* Al2ZnSiN4 (space group Pmn21): DFT (r2SCAN) mass per unit volume 4.08 g/cc, E_compound − E_competing phases -6 meV per atom, cohesive energy 5.36 eV atom⁻¹
* Mg3AlHf12C4N12 (space group Im-3m): DFT (r2SCAN) mass per unit volume 11.11 g/cc, E_compound − E_competing phases 40 meV per atom, cohesive energy 7.02 eV atom⁻¹, DOS at the Fermi level 0.12 per eV per atom